Calculated properties

Task: estimate the PBE+D3(BJ) result for ordered Bi2S1.5Te1.5 (R3m, no. 160) (+2% uniaxial strain along [1-100], other dimensions held).
Answer: mean NN distance 2.960 Å, minimum first-shell coordination distance d_min of Te 3.025 Å and d_max from Te to its first coordination shell 3.048 Å

Task: estimate the PBE result for Ti2IrPtSi4 (Pm, no. 6) (+1% uniaxial strain along [010], other dimensions held).
Answer: mean NN distance 2.412 Å, minimum first-shell coordination distance d_min of Ti 2.386 Å and d_max from Ti to its first coordination shell 2.804 Å

Task: estimate the r2SCAN result for AlBNSb (Cm, no. 8) (-2.25% uniaxial strain along [010], other dimensions held).
Answer: mean NN distance 1.855 Å, minimum first-shell coordination distance d_min of Sb 2.228 Å and d_max from Sb to its first coordination shell 2.248 Å

Task: estimate the PBE result for Cs2AuInBr6 (Fm-3m, no. 225) (on the lattice of Cs2AgInBr6).
Answer: mean NN distance 3.030 Å and mean bond length between the Au site and its 6 nearest neighbours 2.811 Å

Task: estimate the r2SCAN result for GeSi2N4 (P2_1/m, no. 11) (on the lattice of SnSi2N4).
Answer: mean NN distance 1.805 Å and mean bond length between the Ge site and its 4 nearest neighbours 1.899 Å

Task: estimate the PBEsol result for Co2PtCu4 (R3m, no. 160) (-3.6% biaxial strain in the (0001) plane, other dimensions held).
Answer: mean NN distance 2.464 Å, minimum first-shell coordination distance d_min of Co 2.453 Å and d_max from Co to its first coordination shell 2.594 Å

Task: estimate the r2SCAN result for RuIr (R-3m, no. 166) (+1.2% shear strain between [0001] and [1-100]).
Answer: mean NN distance 2.694 Å, minimum first-shell coordination distance d_min of Ir 2.694 Å and d_max from Ir to its first coordination shell 2.717 Å

Task: estimate the PBEsol result for CuO (P4_2/mmc, no. 131) (+2.4% biaxial strain in the (001) plane, other dimensions held).
Answer: mean NN distance 1.956 Å, minimum first-shell coordination distance d_min of Cu 1.956 Å and d_max from Cu to its first coordination shell 1.956 Å

Task: estimate the r2SCAN+D3(BJ) result for HgBr (I4/mmm, no. 139) (on the lattice of HgI).
Answer: mean NN distance 2.582 Å and d_avg (Br site to first-shell neighbours) 2.582 Å

Task: estimate the PBEsol result for an isolated sheet of PbO.
Answer: mean NN distance 2.226 Å, thickness between the outermost atoms 2.770 Å and unit-cell parameter a 3.487 Å

Q: What does PBEsol give for an isolated sheet of HfVTe4?
A: The mean NN distance is 2.745 Å, the thickness between the outermost atoms is 3.617 Å, the unit-cell parameter a is 3.721 Å, the cell length b is 6.401 Å and the mean bond length between the Te site and its 3 nearest neighbours is 2.778 Å.

Q: What does PBEsol give for ScVSi2 (Pmc2_1, no. 26) (+4.5% uniaxial strain along [001], other dimensions held)?
A: The mean NN distance is 2.503 Å, the minimum first-shell coordination distance d_min of V is 2.628 Å and the d_max from V to its first coordination shell is 2.795 Å.